Calculated properties

When the SrNbO3(001)/wz-AlN(0001)/SrNbO3(001) heterostructure in short circuit with NbO2 electrode termination at both interfaces (8-cation-layer film, SrNbO3 (cubic perovskite) strained to the film lattice, abrupt monodomain model) is calculated with r2SCAN+rVV10 (remark: this method missed its lab check; the electrode is strained by up to 5.7%; an electrode reconstructed; includes any change in the interface's bonding), the electron barrier change ΔΦn upon polarization switching (away from the electrode minus toward it) is 0.40 eV, the change in electron Schottky barrier height on polarization reversal, scaled to a thick film (P away from minus toward the electrode) is 0.41 eV and the effective screening length of the metal–ferroelectric interface is 0.013 Å.
When the short-circuited MoSi2/o-HfO2/MoSi2 heterostructure (polar Pca2_1 phase, Si-terminated electrodes, all layers (001)-oriented) (8 cation planes thick, tetragonal MoSi2 strained to fit the film, abrupt single-domain model, polarization counted from cubic fluorite) is calculated with RPBE on r2SCAN+rVV10 geometries (remark: the same calculation in r2SCAN+rVV10 missed its lab check; includes any change in the interface's bonding), the electron barrier change ΔΦn upon polarization switching (away from the electrode minus toward it) is -0.65 eV.
When a ferroelectric o-phase (Pca21) HfO2 (001) layer between two grounded W-terminated WN (0001) contacts (film: 8 cation layers, single domain, electrodes: NiAs-type WN strained to film, interfaces: abrupt, polarization reference: cubic fluorite) is calculated with PBEsol on r2SCAN+rVV10 geometries (remark: the same calculation in r2SCAN+rVV10 missed its lab check; the electrode is strained by up to 6.7%; includes any change in the interface's bonding), the electron barrier change ΔΦn upon polarization switching (away from the electrode minus toward it) is -0.38 eV.
We ran LDA on r2SCAN+rVV10 geometries on a short-circuited Zr(0001)/wurtzite AlN(0001)/Zr(0001) capacitor (8 cation planes thick, hcp Zr strained to fit the film, single domain) (remark: the same calculation in r2SCAN+rVV10 missed its lab check; an electrode reconstructed; an interface reacted; includes any change in the interface's bonding) and found that its electron barrier change ΔΦn upon polarization switching (away from the electrode minus toward it) is -0.44 eV.